Computed values

With PBEsol, we obtain for Sn7Se6Te (C2/m) a volume per atom of 27.0 Å³/atom.
Calculations on Al6GaP4As3 (R3m) (ε_biax = +1.6% in the (0001) plane) with r²SCAN yield a volume per atom of 22.0 Å³/atom.
With GLLB-SC, we obtain for thiophosphoryl fluoride (Pmn2_1) a conduction-band effective mass of 0.79 mₑ.
Calculations on CaCe2O4 (Fd-3m) with PBEsol yield a magnetization M of 0.29 μB per atom.
Calculations on Ba2HfNbO6 (Fm-3m) with HSE06 yield a N(E) within ~0.2 eV of EF of 0.183 states/eV per atom.
With HSE06, we obtain for Au2Ag6Bi (Immm) (under +2.25% shear between [100] and [001]) a theoretical bandgap energy of 0.00 eV.
With optB86b-vdW, we obtain for Ag2Cu7 (Immm) a N(E) within ~0.2 eV of EF of 0.268 states/eV per atom.
Calculations on C5H12Cl2N4OZn (P-1) (pressure: 3 GPa) with LDA yield a theoretical bandgap energy of 3.97 eV.
Calculations on C40 chromium disilicide (P6_222) (+1% uniaxial strain parallel to [0001]) with LDA yield a theoretical bandgap energy of 0.32 eV. Experiment gives unstrained CrSi2 (C40 hexagonal, P6222) a band gap of 0.35 eV (indirect).
With r²SCAN, we obtain for Hg3Zn2S5 (Cm) a ΔHf of -0.49 eV per atom.
With r²SCAN, we obtain for ZrIr2Co (P4/mmm) (ε_biax = -1.2% in the (100) plane) a unit cell dimension c of 3.801 Å, a mass per unit volume of 15.39 g cm⁻³, a mean nearest-neighbor separation of 2.705 Å, a min. Zr–1NN distance of 2.705 Å, a longest Zr–neighbour distance in the first coordination sphere of 2.754 Å and a lattice strain Δd/d0 of the (100) planes of 1.113 %.
With PBEsol, we obtain for CoNi5Si3 (I-4m2) (constrained to the CoPt5Si3 lattice) a compression modulus of 66 GPa.